Q: What does HSE06 on r²SCAN+rVV10 geometries give for zinc blende GaN co-doped with 4.17% Zn and 4.17% Hf on the cation sites (unstressed, disorder represented by a single Ga44Zn2Hf2N48 quasirandom cell) (remark: this method missed its lab check)?
A: The calculated E_gap (counting any defect levels) is 2.55 eV.

Q: What does PBE0-D3(BJ)/SMD//B3LYP-D4 give for the aqueous cleavage of the Si-O bond of SiF2-O in the ring SiF2O(SiH2O)3 (a cluster model of SiO2) by HF (3 additional explicit H₂O, etchant at 1 mol L⁻¹, associative reaction path) (remark: this method missed its lab check; in ωB97M-V/SMD it lies below a neighboring minimum, so is no barrier from that side)?
A: The ΔG(TS3, H transfer) vs. separated reactants at 25 °C is 39.1 kJ/mol.

Task: estimate the ωB97M-V//ωB97X-D3(BJ) result for the electron-attachment-induced fragmentation of vapor-phase SiF2I2 into SiF2I⁻ and neutral I (remark: not checked against measurements).
Answer: 0 K thermochemical threshold energy 0.15 eV

Task: estimate the DD-PBE0 on HSE06 geometries result for a Ti interstitial defect in monoclinic HfO2 in P2_1/c, No. 14 (charge +3, spin 1/2, about C1 symmetry, nucleus: Hf with 7 O at 2.02 to 2.28 Å, 3.44 Å from the atom with the most spin) (remark: hardly checked against measurements for such a metal; the isotropic part lacks core polarization).
Answer: ¹⁷⁷Hf Fermi contact hyperfine interaction 6.19 MHz and axial part (A∥ − A_iso)/2 of the ¹⁷⁷Hf hyperfine tensor 0.33 MHz